{"compound": "Co₂Pd₃Si₁₀", "space_group": "I4/mmm, #139", "system": "ε_biax = +1.6% in the (001) plane", "method": "r²SCAN", "volume per atom [Å³/atom]": 14.5}
{"compound": "Li₂Co₃CuB", "space_group": "Fd3̄m, #227", "method": "GGA-PBE", "largest atomic spin magnetic moment [μB]": 0.930}
{"compound": "InGaAl₂N₄", "space_group": "I4̄, #82", "system": "uniaxially strained by +2.4% along [100]", "method": "optB86b-vdW", "strain energy per atom [meV/atom]": 3.291, "axial stress under uniaxial loading (tensile positive) [GPa]": 3.869}
{"compound": "WTi3O8", "space_group": "C2/m", "system": "+2% biaxial strain in the (001) plane", "method": "HSE", "theoretical bandgap energy [eV]": 0.00}
{"compound": "ScSbSeTe₂", "system": "ultrathin sheet", "method": "GGA-PBE", "remark": "doubtful", "ionization potential [eV]": 5.74}
{"compound": "La4InSnPb4", "space_group": "P4/m", "method": "GGA-PBE", "remark": "doubtful: the cell is unstable against strain in DFT", "C11 [GPa]": 30.31, "C12 [GPa]": 69.43, "C13 [GPa]": 37.21, "C33 [GPa]": 80.20, "C44 [GPa]": 26.43}
{"compound": "Ba₃HfSn₂O₉", "space_group": "P4/mmm, #123", "method": "r²SCAN", "D_calc [g/cm³]": 7.554, "avg. NN distance rNN [Å]": 2.240, "lattice parameter a [Å]": 4.151, "lattice constant c [Å]": 12.40, "average distance from the Sn site to its 5 nearest neighbors [Å]": 2.070}
{"compound": "cadmium chloride", "space_group": "R3̄m, #166", "system": "ε_biax = -1.5% in the (0001) plane", "method": "r2SCAN+D3(BJ)", "lattice parameter a [Å]": 3.784, "lattice constant c [Å]": 17.64, "D_calc [g/cm³]": 4.174, "avg. NN distance rNN [Å]": 2.631, "shortest Cl nearest-neighbour distance [Å]": 2.631, "first-shell Cl bond distance (max.) [Å]": 2.631, "experiment": "unstrained CdCl2 (R-3m): density = 4.047 g/cm³ (298 K, specific gravity); unstrained CdCl2 (hexagonal, R-3m): a = 3.854, c = 17.46 Å"}
{"compound": "HgZnSiSe2S2", "space_group": "P-4", "system": "-1.5% biaxial strain in the (110) plane", "method": "PBE+D3(BJ)", "hole conductivity effective mass (directional harmonic mean) [mₑ]": 0.565}
{"compound": "GeBi₃SbTe₇", "space_group": "P3m1, #156", "system": "pressurized to 2 GPa", "method": "rev-vdW-DF2", "remark": "doubtful: the gap is so narrow that the bands may be inverted", "CBM effective mass [mₑ]": 0.10}
{"compound": "Cd3HgZn2S6", "space_group": "Cm", "system": "-1.2% uniaxial strain along [100]", "method": "PET-OMat-S (machine-learned potential)", "volume per atom [Å³/atom]": 24.1}
{"compound": "HfZrO4", "space_group": "Pmmn", "system": "+6.75% shear strain between [100] and [001]", "method": "vdW-DF2", "theoretical bandgap energy [eV]": 4.23}